Computed values

a c-HfO2 (111) slab in vacuum (Fm-3m, 4 cation layers) (bare slab, symmetry preserved) was studied in r2SCAN+rVV10 (remark: not checked against measurements; keeps its phase only while its symmetry is held; the k-mesh can miss a band edge), where its electron affinity (from the bulk band edge, mean of both faces) equals 2.87 eV. a substrate-free Hf0.5Zr0.5O2 film 6 cation layers thick, cut parallel to the (010) plane of the monoclinic P21/c crystal (alternating Hf/Zr layers, 1 substitution(s) of 2 F for one O per 27 Å² cell on each side) was studied in HSE06 on r2SCAN+rVV10 geometries (remark: not checked against measurements; the k-mesh can miss a band edge), where its electron affinity (from the bulk band edge, face with the higher vacuum level) equals 3.71 eV and its electron affinity (from the bulk band edge, face with the lower vacuum level) equals 3.41 eV.